DFT results

compound & space group & case & method & remark & energy of CO2's fragments side by side in r2SCAN [eV] \\
\hline
Co$_5$Ge$_3$Mn (10$\bar{1}$0) & No. 193 & - & r2SCAN & on the first side of (10−10), C next to Co, O to Co and Ge & -0.53 \\
ScInSn & Cmcm & (010) surface & r2SCAN & on the ScSn side of (010), next to Sc & -1.33 \\